| Compound | Symmetry | Case | Functional | Substitution energy E_sub [eV] |
|---|---|---|---|---|
| IrIn3 | P42/mnm | Al substituting for In (8-fold site), 1 in 24 | GGA-PBEsol | -0.34 |